Formula & Case & Theory & Remark & Si 2p BE (vs. E$_F$, calibrated to one measured line) [eV] \\
\hline
monoclinic HfO2(010) between TiN(001) electrodes & added Si atom (bonded to 1 O at 1.68 Å and 3 N at 1.78 to 1.88 Å; 0.5 Å outside the electrode's outer plane) at Si on Ti's site (0.5 Å outside the electrode's outer plane) in a stack & LAK ΔSCF on r2SCAN geometries & atoms' shifts narrowly missed their lab check; one small model of the interface; the stack has a lower, rebuilt form; the oxide's binding energies are probably too high & 102.06 \\
pair of (001) TiN electrodes separated by amorphous HfO$_2$ and amorphous SiO$_2$ (stack enriched in O by 1.7 atoms/nm²) & Si atom (bonded to 3 O at 1.66 to 1.69 Å and 1 Ti at 2.87 Å; 1.1 Å from the defect's centre; 3.0 Å into the amorphous SiO2 from the electrode's outer plane) at an O vacancy (2.0 Å into the amorphous SiO2 from the electrode's outer plane) in a stack & PBEsol ΔSCF on r2SCAN geometries & atoms' shifts narrowly missed their lab check; one small model of the interface; the stack has a lower, rebuilt form; the oxide's binding energies are probably too high & 101.11 \\